First-principles data

W in Im-3m, Mo migration by the vacancy mechanism, bcc, on W's site, paired with a vacancy of W by r²SCAN => migration barrier in all three dimensions 1.92 eV, energy of the highest saddle point for an impurity jump 1.69 eV, diffusion activation energy Q 5.57 eV, monovacancy formation energy 3.67 eV, E_bind of the vacancy-impurity complex (attractive if > 0) 0.02 eV [measured: W (Im-3m): activation energy of diffusion = 460 kJ/mol (for Mo)]
wurtzite AlN, Ca(i) migration, 2+ charge state by HSE => ΔE_m for migration in the (0 0 1) plane 0.74 eV
zinc-blende SZn, Ga(i) migration, 3+ charge state by r²SCAN => migration barrier in all three dimensions 2.07 eV
zircon-type HfO4Si, Vac(O)-mediated F(O) diffusion, 1+ charge state by HSE (remark: In earlier runs, with structures that HSE06 relaxed itself, its barrier was 4.30 eV, so r2SCAN's may not suit this or the later methods; this method missed its lab check) => migration energy for three-dimensional diffusion 4.42 eV
anatase O2Ti, N(i) migration, 1- charge state by HSE (remark: this method missed its lab check) => ΔE_m for migration in the (0 0 1) plane 2.24 eV
AlAs, P migration by the interstitial mechanism, zinc-blende, charge -1 by r²SCAN => migration energy for three-dimensional diffusion 1.02 eV
4H-CSi, La(i) migration, 3+ charge state by CCSD(T) embedded in RPA+ (remark: this method missed its lab check) => ΔE_m for migration in the (0 0 1) plane 2.52 eV
zinc-blende TeZn, As(i) migration, 1+ charge state by r²SCAN => migration barrier in all three dimensions 0.73 eV
Cl4K2Pt in P4/mmm, #123, K(i) migration, ion charge: 1, path: the easiest by HSE06 on a learned potential's paths => migration energy 0.43 eV
ZrO2, Sc migration by the vacancy mechanism, monoclinic, on Zr's site, paired with a vacancy of Zr, charge -5 by RPA+ on r2SCAN's orbitals (remark: The guest and the vacancy have formal charges of one sign, so they may repel, and be kept together only by the definition; this method missed its lab check) => activation energy for migration along [0 0 1] 2.44 eV
Ba4Zr3TiO12 in I4mm, Ba migration by the interstitial mechanism, charge: 2, path: the easiest by r2SCAN on a learned potential's paths => migration energy 0.11 eV
rutile O2Sn, Vac(O)-mediated N(O) diffusion, 1+ charge state by r²SCAN => migration barrier E_m in the [0 0 1] direction 1.96 eV, energy of the highest saddle point for an impurity jump 1.96 eV, upper limit of the migration energy for three-dimensional diffusion 2.19 eV
zinc-blende GaSb, Zr(i) migration, 1+ charge state, unpaired electrons: 3 by RPA+ on HSE06's orbitals (remark: If the spin changes on the way, to 1 unpaired electrons, the barrier in r2SCAN could be as low as 1.47 eV) => migration energy for three-dimensional diffusion 1.95 eV
Nb in Im-3m, #229, Nb vacancy hopping, path: the easiest by r2SCAN on a learned potential's paths => migration energy 0.47 eV
BeO in P63mc, F migration by the vacancy mechanism, wurtzite, on O's site, paired with a vacancy of O, charge +3 by HSE (remark: The guest and the vacancy have formal charges of one sign, so they may repel, and be kept together only by the definition) => ΔE_m for migration in the (0 0 1) plane 2.24 eV, energy of the highest saddle point for an impurity jump 1.40 eV
ordered zinc-blende Si0.5Ge0.5, In(i) migration, 1+ charge state by RPA+ on HSE06's orbitals (remark: In r2SCAN the search met a form with two or more host atoms on other elements' sites, 1.3 eV under the path's top; HSE06's gap at that k-point is only 0.27 eV in one structure, and the RPA is unsure at small gaps; The program warned of excitonic_instability and gap_may_close) => migration energy for three-dimensional diffusion 1.48 eV